DFT results

## magnesium zinc oxide (Mg₃ZnO₄) [No. 65], lithium-on-zinc substitution, 1 of 4 replaced
PBE results
lattice constant a: 6.009 Å
lattice constant b: 8.529 Å
lattice constant c: 3.010 Å
mean distance from the doped site to its 6 nearest neighbours: 2.181 Å
change in volume per atom: -0.941 %

## PtNiAl2 [P21]
PBEsol results
lattice constant a: 4.727 Å
lattice constant b: 4.761 Å
lattice constant c: 4.731 Å
density: 9.599 g/cm³
mean distance to the nearest neighbour: 2.457 Å
β of the conventional cell: 90.44 °